First-principles data

- Ba2NiRh3Sn4 (P-4m2): r²SCAN density 7.99 g/cm³
- CsAuI$_{2}$Br$_{2}$ (P2$_{1}$/c): r2SCAN+rVV10 electron effective mass 2.60 m_e
- Ba$_{2}$PdH$_{2}$S$_{10}$O$_{34}$ (P$\bar{1}$): r²SCAN elastic constant (C11) 44.5 GPa, elastic constant (C12) 23.8 GPa, elastic constant (C13) 15.8 GPa, elastic constant (C22) 53.7 GPa, elastic constant (C23) 23.4 GPa, elastic constant (C33) 47.3 GPa
- BaOs$_{2}$F$_{12}$ (P$\bar{1}$): r2SCAN+rVV10 mean Bader charge (Ba) 1.79 e, mean Bader charge (Os) 2.75 e, mean Bader charge (F) -0.61 e
- BaMgAg2 (R3m): r²SCAN resistivity times mean free path along worst axis 33.8 ×10⁻¹⁶ Ω m²
- La$_{3}$NbSb$_{5}$ (P6$_{3}$/mcm): r2SCAN+rVV10 mean interband ε2 from 800 to 2500 nm 26
- PbPdF$_{5}$ (C2/c): r²SCAN magnetic moment 0.00 μB/atom
- Na3ZrV2S6 (C2/m): r2SCAN shifted to the HSE06 gap electronic permittivity 7.87